{"compound": "wurtzite magnesium telluride", "space_group": "P63mc", "system": "-4.5% biaxial strain in the (0001) plane, other dimensions held", "method": "GW (G₀W₀@PBE)", "calculated band gap [eV]": 4.00, "experiment": "unstrained MgTe (β, wurtzite, P63mc): band gap 3.49 eV (direct)"}